Calculated properties

## cubic NiRuZnAl (F-43m)
DFT-r2SCAN results
electrons per atom (filled shells, Ni 3d): 8.9
band centre from the Fermi level (filled shells, Ni 3d): -1.83 eV
electrons per atom (filled shells, Ru 4d): 7.9
band centre from the Fermi level (filled shells, Ru 4d): -2.16 eV
electrons per atom (filled shells, Zn 3d): 9.9
band centre from the Fermi level (filled shells, Zn 3d): -7.18 eV

## Mg5Ni6Ga (Immm)
DFT-r2SCAN results
electrons per atom (filled shells, Ni 3d): 9.1
band centre from the Fermi level (filled shells, Ni 3d): -1.87 eV
electrons per atom (filled shells, Ga 4s): 1.4
band centre from the Fermi level (filled shells, Ga 4s): -7.33 eV
electrons per atom (filled shells, Ga 4p): 3.1
band centre from the Fermi level (filled shells, Ga 4p): -3.69 eV

## triclinic K2TlTiBr6 (P-1)
r2SCAN+U+rVV10 results
electrons per atom (filled shells, K 3p): 6.0
band centre from the valence band top (filled shells, K 3p): -13.10 eV
electrons per atom (filled shells, Tl 6s): 1.9
band centre from the valence band top (filled shells, Tl 6s): -3.99 eV
electrons per atom (filled shells, Tl 6p): 0.9
electrons per atom (filled shells, Ti 3d): 2.4

## orthorhombic Ca2SnSe4 (Pbam)
r2SCAN+rVV10 results
electrons per atom (filled shells, Sn 5s): 1.3
band centre from the valence band top (filled shells, Sn 5s): -7.31 eV
electrons per atom (filled shells, Sn 5p): 2.0
electrons per atom (filled shells, Se 4p): 5.0
band centre from the valence band top (filled shells, Se 4p): -1.76 eV

## triclinic C22H16CoN14S2 (P-1)
r2SCAN+rVV10 results
electrons per atom (filled shells, H 1s): 0.6
band centre from the valence band top (filled shells, H 1s): -7.68 eV
electrons per atom (filled shells, S 3p): 4.4
band centre from the valence band top (filled shells, S 3p): -2.44 eV

## La2InO2 (I4/mmm)
DFT-r2SCAN results
electrons per atom (filled shells, In 5p): 2.1
band centre from the valence band top (filled shells, In 5p): -0.93 eV
electrons per atom (filled shells, O 2p): 4.7
band centre from the valence band top (filled shells, O 2p): -4.57 eV

## orthorhombic CsMgUF6 (Imma)
r2SCAN+U results
electrons per atom (filled shells, Cs 5p): 5.9
band centre from the valence band top (filled shells, Cs 5p): -9.41 eV
electrons per atom (filled shells, U 6d): 0.9
band centre from the valence band top (filled shells, U 6d): -7.26 eV
electrons per atom (filled shells, U 5f): 3.2
band centre from the valence band top (filled shells, U 5f): -0.11 eV

## tetragonal Y2IrZnC (P4/mmm)
DFT-r2SCAN results
electrons per atom (filled shells, Y 4d): 2.2
band centre from the Fermi level (filled shells, Y 4d): -2.68 eV
electrons per atom (filled shells, Ir 5d): 7.5
band centre from the Fermi level (filled shells, Ir 5d): -3.52 eV
electrons per atom (filled shells, Zn 3d): 10
band centre from the Fermi level (filled shells, Zn 3d): -7.48 eV

## Ca2NiPdZn (Imm2)
DFT-r2SCAN results
electrons per atom (filled shells, Ni 3d): 9.1
band centre from the Fermi level (filled shells, Ni 3d): -1.40 eV
electrons per atom (filled shells, Pd 4d): 9.6
band centre from the Fermi level (filled shells, Pd 4d): -3.19 eV
electrons per atom (filled shells, Zn 3d): 10
band centre from the Fermi level (filled shells, Zn 3d): -7.27 eV

## Mg3Pd2CuIn3 (P-62m)
DFT-r2SCAN results
electrons per atom (filled shells, In 5p): 2.7
band centre from the Fermi level (filled shells, In 5p): -3.14 eV

## monoclinic K2VF5·H2O (C2/c)
r2SCAN+U results
electrons per atom (filled shells, H 1s): 0.3
band centre from the valence band top (filled shells, H 1s): -9.12 eV
electrons per atom (filled shells, F 2p): 5.7
band centre from the valence band top (filled shells, F 2p): -4.53 eV

## monoclinic La3Pt4Al2 (C2/m)
DFT-r2SCAN results
electrons per atom (filled shells, La 5d): 2.1
band centre from the Fermi level (filled shells, La 5d): -2.59 eV
electrons per atom (filled shells, La 4f): 0.2
band centre from the Fermi level (filled shells, La 4f): -2.30 eV
electrons per atom (filled shells, Pt 5d): 9.0
band centre from the Fermi level (filled shells, Pt 5d): -3.65 eV

## monoclinic RbK3I4 (P2/c)
r2SCAN+rVV10 results
electrons per atom (filled shells, Rb 4p): 6.0
band centre from the valence band top (filled shells, Rb 4p): -9.35 eV
electrons per atom (filled shells, K 3p): 6.0
band centre from the valence band top (filled shells, K 3p): -12.27 eV
electrons per atom (filled shells, I 5p): 5.7
band centre from the valence band top (filled shells, I 5p): -0.55 eV

## tetragonal NdBi2O4I (P4/mmm)
DFT-r2SCAN results
electrons per atom (filled shells, O 2p): 5.0
band centre from the valence band top (filled shells, O 2p): -2.46 eV
electrons per atom (filled shells, I 5p): 5.5
band centre from the valence band top (filled shells, I 5p): -1.34 eV

## tetragonal ScMgTi2N (P4/mmm)
DFT-r2SCAN results
electrons per atom (filled shells, Sc 3d): 2.0
band centre from the Fermi level (filled shells, Sc 3d): -1.71 eV
electrons per atom (filled shells, Ti 3d): 2.9
band centre from the Fermi level (filled shells, Ti 3d): -1.58 eV
electrons per atom (filled shells, N 2p): 4.2
band centre from the Fermi level (filled shells, N 2p): -4.94 eV

## monoclinic NaVO2(IO3)2·H2O (P2_1)
r2SCAN+rVV10 results
electrons per atom (filled shells, V 3d): 3.0
band centre from the valence band top (filled shells, V 3d): -2.84 eV
electrons per atom (filled shells, H 1s): 0.4
band centre from the valence band top (filled shells, H 1s): -6.54 eV
electrons per atom (filled shells, I 5p): 2.2
band centre from the valence band top (filled shells, I 5p): -5.11 eV

## monoclinic Fr2SnTeS2 (C2/m)
r2SCAN+rVV10 results
electrons per atom (filled shells, Sn 5s): 1.2
band centre from the valence band top (filled shells, Sn 5s): -7.96 eV
electrons per atom (filled shells, Sn 5p): 2.1
electrons per atom (filled shells, Te 5s): 1.8
band centre from the valence band top (filled shells, Te 5s): -9.76 eV
electrons per atom (filled shells, Te 5p): 4.8

## monoclinic Li5OsO6 (C2/m)
DFT-r2SCAN results
electrons per atom (filled shells, Os 5d): 4.8
band centre from the valence band top (filled shells, Os 5d): -6.48 eV
electrons per atom (filled shells, O 2p): 5.0
band centre from the valence band top (filled shells, O 2p): -3.57 eV

## cubic MnRhPtZn (F-43m)
DFT-r2SCAN results
electrons per atom (filled shells, Mn 3d): 5.5
band centre from the Fermi level (filled shells, Mn 3d): -2.86 eV
electrons per atom (filled shells, Rh 4d): 8.6
band centre from the Fermi level (filled shells, Rh 4d): -2.29 eV
electrons per atom (filled shells, Pt 5d): 9.2
band centre from the Fermi level (filled shells, Pt 5d): -3.54 eV

## hexagonal Mg15Al (P-6m2)
DFT-r2SCAN results
electrons per atom (filled shells, Al 3p): 3.6
band centre from the Fermi level (filled shells, Al 3p): -2.64 eV

## orthorhombic Cr2O2ClF (Pmm2)
r2SCAN+U+rVV10 results
electrons per atom (filled shells, Cr 3d): 4.1
band centre from the valence band top (filled shells, Cr 3d): -2.73 eV
electrons per atom (filled shells, O 2p): 5.0
band centre from the valence band top (filled shells, O 2p): -4.24 eV
electrons per atom (filled shells, Cl 3p): 5.4
band centre from the valence band top (filled shells, Cl 3p): -2.95 eV

## orthorhombic YNi2In4 (Pnma)
DFT-r2SCAN results
electrons per atom (filled shells, Y 4d): 2.3
band centre from the Fermi level (filled shells, Y 4d): -2.36 eV
electrons per atom (filled shells, Ni 3d): 8.9
band centre from the Fermi level (filled shells, Ni 3d): -1.67 eV
electrons per atom (filled shells, In 5s): 1.1
band centre from the Fermi level (filled shells, In 5s): -5.87 eV

## monoclinic Rb2Na2CmO4 (C2/m)
DFT-r2SCAN results
electrons per atom (filled shells, Rb 4p): 5.9
band centre from the valence band top (filled shells, Rb 4p): -11.01 eV
electrons per atom (filled shells, Cm 6d): 1.4
band centre from the valence band top (filled shells, Cm 6d): -2.57 eV
electrons per atom (filled shells, Cm 5f): 6.9
band centre from the valence band top (filled shells, Cm 5f): -1.84 eV

## Cr3Si-type Nb3Os
DFT-r2SCAN results
electrons per atom (filled shells, Nb 4d): 4.2
band centre from the Fermi level (filled shells, Nb 4d): -2.22 eV
electrons per atom (filled shells, Os 5d): 6.8
band centre from the Fermi level (filled shells, Os 5d): -2.76 eV